{"compound": "GeMoO4 (001) surface", "space_group": "P21212, orthorhombic", "method": "r²SCAN+U", "E_surf [J m-2]": 1.28}
{"compound": "Ca5TeSe4", "space_group": "R-3m, rhombohedral", "method": "HSE06", "calculated Eg (direct) [eV]": 3.12, "calculated SOC-corrected band gap [eV]": 1.96}
{"compound": "Sn5InBeMg2Cu11Te20", "space_group": "I-4, tetragonal", "system": "anion: Te", "method": "r²SCAN+rVV10", "energy change on hydrolysis to give H2Te [eV per H₂O]": -1.16}
{"compound": "hexagonal ReB2 (10-10) surface", "method": "learned potential, on a structure that it relaxed and DFT didn't", "C adsorption energy from a machine-learned potential (geometry optimized with that potential, not DFT) [eV]": 1.33, "O adsorption energy from a machine-learned potential (geometry optimized with that potential, not DFT) [eV]": -0.40, "carbon adsorption energy minus oxygen adsorption energy from a machine-learning force field (MLFF), on an MLFF-optimised structure not optimised by DFT [eV]": 1.73}
{"compound": "InNi2Co11", "space_group": "P4/nmm, tetragonal", "method": "r2SCAN", "remark": "the magnetic order is undecided", "magnetization M [Bohr magnetons per atom]": 1.52}
{"compound": "sarcopside Fe3P2O8", "space_group": "P21/c, monoclinic", "method": "r²SCAN+U", "shear elastic modulus [GPa]": 43, "modulus of elasticity [GPa]": 113}
{"compound": "AlCo2Pa", "space_group": "Fm-3m, cubic", "method": "r2SCAN", "mass density [g/cm³]": 9.77, "signed distance to the hull of all other phases (positive above) [meV per atom]": 112, "cohesive energy of the solid [eV per atom]": 5.14, "DOS(EF) [per eV per atom]": 0.38}
{"compound": "Ti7ZrBa8O24", "space_group": "I4mm, tetragonal", "method": "G0W0 with spin-orbit coupling", "calculated energy gap [eV]": 3.60}
{"compound": "Al7Pd16Hf6 (331) surface", "space_group": "Fm-3m, cubic", "method": "r2SCAN", "E_surf [J m-2]": 1.79}
{"compound": "HfTe6", "space_group": "C2/m", "method": "r²SCAN+D4", "magnetization M [Bohr magnetons per atom]": 0.00}
{"compound": "CuTa12Mo11O48", "space_group": "Fmmm", "method": "r²SCAN+U", "remark": "the magnetic order is undecided", "magnetization M [Bohr magnetons per atom]": 0.00}
{"compound": "zinc-blende CdTe", "space_group": "F-43m, cubic", "experimental value": "band gap 1.45 eV (bulk)", "method": "r²SCAN+rVV10", "calculated Eg (direct) [eV]": 1.17}
{"compound": "SiS", "space_group": "Cmcm, orthorhombic", "system": "hydrogen at an interstitial site (H_i)", "method": "the study of a defect (r²SCAN+rVV10, against HSE06's band edges)", "defect formation energy for a midgap Fermi level, minimized over the allowed atomic chemical potentials [eV]": 1.76}
{"compound": "TaLiRb2O4", "space_group": "C2221, orthorhombic", "method": "r2SCAN", "mean atomic volume [A^3/atom]": 18.2}
{"compound": "PbNi2Re2TeO14", "space_group": "P3", "method": "r²SCAN+U+rVV10", "signed distance to the hull of all other phases (positive above) [meV per atom]": 74}
{"compound": "Y2CsAsS2", "space_group": "P-3m1, trigonal", "method": "r2SCAN", "mass density [g/cm³]": 4.49, "signed distance to the hull of all other phases (positive above) [meV per atom]": 7, "cohesive energy of the solid [eV per atom]": 4.98}